Calculated properties

When the tetragonal Br5 Cs2 Ni1(100) surface (I4mm) (7.5 Å slab) is calculated with r2SCAN, the electron affinity is 5.6 eV. We ran HSE06 on TlGaO2 (Ima2) and found that its calculated band gap is 3.3 eV. We ran PBEsol on the orthorhombic C1 P1 Sc3(110) surface (Cmcm) (10.0 Å slab) and found that its work function is 3.4 eV. We ran LDA on the tetragonal Mg1 Te3 Zn2(100) surface (I4̄m2) (4.4 Å slab) and found that its electron affinity is 3.4 eV.